Simulation summary

compound & space group & method & polycrystalline P-wave velocity V_P [km s⁻¹] & polycrystalline shear wave velocity v_s [km s⁻¹] & Debye temperature θ_D calculated from elastic constants [K] \\
\hline
Cu4YLa & P6/mmm, #191 & r²SCAN, from the elastic constants & 3.89 & 1.61 & 201 \\
Ba3NPo & Pm-3m, #221 & r²SCAN+rVV10, from the elastic constants & 3.24 & 1.88 & 192 \\